r²SCAN run on AlSb (aluminum antimonide) [F-43m, No. 216], +1% uniaxial strain along [111] (remark: doubtful: the k-points may have missed a band edge, or a crossing of bands) finished: electron band mass = 0.34 m0 [experiment: unstrained AlSb (F-43m): electron mass 0.3 m_e (optical)]
r2SCAN+rVV10 run on h-boron nitride, at 3 GPa finished: electron band mass = 0.46 m0
PBE run on ordered Si0.5Ge0.5 [R-3m, No. 166], +1% biaxial strain in the (10-10) plane (remark: doubtful: the gap is so narrow that the bands may be inverted) finished: electron band mass = 0.04 m0
SCAN run on In2B3N5 [Fmm2] finished: electron band mass = 0.51 m0
PBEsol run on Sc2AlN3 [Immm], +1% biaxial strain in the (001) plane (remark: doubtful) finished: electron band mass = 0.30 m0
PBEsol run on ordered Mg0.375Cd0.125Zn0.5O [Pm, No. 6], +2% uniaxial strain along [001], other dimensions held finished: electron band mass = 0.19 m0
PW91 run on GeBi2Te4, sheet, -1% uniaxial strain along a shortest lattice vector finished: electron band mass = 0.13 m0
LDA run on Cs2LiLuCl6 [R-3m, No. 166], +2.4% uniaxial strain along [11-20], other dimensions held finished: electron band mass = 1.20 m0
PBE run on ordered Sc0.25Al0.75N [P3m1, No. 156] finished: electron band mass = 0.98 m0
revPBE run on YSc2AlN4 [I-4m2, No. 119], +1.5% biaxial strain in the (001) plane finished: electron band mass = 0.25 m0
PBE run on ordered Sc0.75In0.25N [C2/m, No. 12], -1.5% uniaxial strain along [001] finished: electron band mass = 0.42 m0
PBE run on Ge2N2O [Imm2], +3% uniaxial strain along [010] finished: electron band mass = 0.33 m0
PBEsol run on BiSbSeTe2, sheet, +1.5% uniaxial strain along a shortest lattice vector finished: electron band mass = 0.09 m0
r²SCAN run on Hf3N2O3 [Cmcm, No. 63], +2.25% uniaxial strain along [001], other dimensions held finished: electron band mass = 0.93 m0
TPSS run on ordered In0.25Ga0.5Al0.25P [Cm, No. 8] (remark: doubtful) finished: electron band mass = 0.23 m0
TPSS run on Sc2YAlO6 [P-6m2, No. 187] finished: electron band mass = 0.63 m0
r²SCAN run on ordered Ba0.5Sr0.5Hf0.5Ti0.5O3 [Cm, No. 8], +2% uniaxial strain along [001] finished: electron band mass = 0.72 m0
PBEsol run on 3C-silicon carbide [F-43m, No. 216], -3% biaxial strain in the (111) plane finished: electron band mass = 0.29 m0 [experiment: unstrained SiC (zincblende, F-43m): electron mass 0.31 m_e]
r2SCAN+rVV10 run on ordered Mg0.5Zn0.5SiN2 [Pc, No. 7], at 20 GPa finished: electron band mass = 0.39 m0
PBEsol run on Cd4HfSnO8 [P2/m] finished: electron band mass = 0.16 m0
PBEsol run on Pb2HfTiO6 [Pmm2], +2% uniaxial strain along [010] (remark: doubtful) finished: electron band mass = 1.08 m0
r2SCAN+D4 run on HAlO2, two-dimensional structure, -1.2% uniaxial strain in its plane, at right angles to a shortest lattice vector (remark: doubtful: the differences between the cells may be largely numerical noise or rounding) finished: electron band mass = 0.68 m0
PBEsol run on CsPbBrCl2 perovskite [P4/mmm, No. 123], -3% biaxial strain in the (100) plane (remark: doubtful: the result may have an error that comes from the set-up or the analysis) finished: electron band mass = 0.19 m0
PBE run on Y4Sb2Se3 [P-43m, No. 215], on the lattice of Y4Sb2Te3 finished: electron band mass = 0.23 m0